{"formula": "PtNiTa5Ti", "sg": "Pmm2", "xc": "r2SCAN+rVV10", "calculated band gap [eV]": 0.0}